[r2SCAN+DMFT at 600 K with a fixed double counting] Ca2LuY2Co5C5 (space group P42/mmc): spectral weight on magnetic ions normalised to the total at the poorer edge of the DMFT energy gap, assigned 0 if there is no gap or a broad band sets it = 0.00 %